Simulation summary

BiSbTe3, freestanding sheet | r²SCAN+rVV10 | VBM depth below vacuum: 5.23 eV